DFT results

At the r²SCAN level, Ce3Co2Ge2 in Immm, No. 71 shows a magnetic moment per atom of 0.19 Bohr magnetons per atom.